Simulation summary

r2SCAN with semicore states predicts that a Ga atom (bonded to 5 O at 1.86 to 2.06 Å) in amorphous indium-gallium oxide (1:5 In:Ga) (non-defective cell, melt-quench realization 6) (remark: such values missed their lab check; a learned potential made the glass) has a quadrupole coupling C_Q of ⁷¹Ga of 11.1 MHz.

r2SCAN with semicore states gives a Ga atom (bonded to 4 O at 1.83 to 1.90 Å) (the 2nd highest in coupling of 3 such) in amorphous gallium-zinc oxide (5:1 Ga:Zn) (non-defective cell, melt-quench realization 7) (remark: such values missed their lab check; a learned potential made the glass) a quadrupole coupling C_Q of ⁷¹Ga of -14.1 MHz.

LAK on r2SCAN geometries gives a Ga atom (bonded to 4 O; 3.74 Å from the defect) at interstitial H (charge -1; as H on metal; nearest metals Zn at 1.7 Å, Zn at 1.7 Å, Zn at 2.6 Å, Ga at 2.7 Å and Zn at 2.7 Å) in amorphous gallium-zinc oxide (1:2 Ga:Zn) (remark: such values missed their lab check; a learned potential made the glass; usually not the lowest form at this charge) a quadrupole coupling C_Q of ⁷¹Ga of -7.3 MHz.

LAK on r2SCAN geometries gives a Ga atom (bonded to 5 O at 1.90 to 2.06 Å) in amorphous oxide with a metal composition of In:Ga:Zn = 2:3:1 (non-defective cell, melt-quench realization 6) (remark: such values missed their lab check; a learned potential made the glass) a quadrupole coupling C_Q of ⁷¹Ga of 12.5 MHz.

LAK on r2SCAN geometries gives a Ga atom (bonded to 4 O; 3.89 Å from the defect) at interstitial H (charge -1; as H on metal; nearest metals Ga at 1.5 Å, Ga at 2.6 Å, Ga at 2.6 Å, In at 2.9 Å and Zn at 3.2 Å) in amorphous oxide with a metal composition of In:Ga:Zn = 1:4:1 (remark: such values missed their lab check; a learned potential made the glass; usually not the lowest form at this charge; includes a lasting rearrangement of the glass) a quadrupole coupling C_Q of ⁷¹Ga of -15.6 MHz.

r2SCAN with semicore states predicts that a Ga atom (bonded to 4 O at 1.85 to 1.92 Å) in amorphous indium-gallium oxide (3:1 In:Ga) (non-defective cell, melt-quench realization 7) (remark: such values missed their lab check; a learned potential made the glass) has a quadrupole coupling C_Q of ⁷¹Ga of 15.4 MHz.

r2SCAN predicts that a Ga atom (bonded to 5 O; 3.40 Å from the defect) at an O vacancy (charge 0; the missing O was bonded to 2 In and 1 Ga; nearest metals Ga at 1.6 Å, In at 1.7 Å, In at 2.7 Å, In at 2.9 Å and Ga at 3.4 Å) in amorphous indium-gallium oxide (1:2 In:Ga) (remark: such values missed their lab check; a learned potential made the glass) has a quadrupole coupling C_Q of ⁷¹Ga of 16.6 MHz and a field-gradient asymmetry η of 0.62.

r2SCAN gives a Ga atom (bonded to 4 O; 2.65 Å from the defect) at interstitial H (charge +1; as a hydroxyl; nearest metals Zn at 2.2 Å, Zn at 2.5 Å, Ga at 2.7 Å, Zn at 2.7 Å and Ga at 2.8 Å) in amorphous gallium-zinc oxide (1:1 Ga:Zn) (remark: such values missed their lab check; a learned potential made the glass; includes a lasting rearrangement of the glass) a quadrupole coupling C_Q of ⁷¹Ga of -24.8 MHz and a field-gradient asymmetry η of 0.53.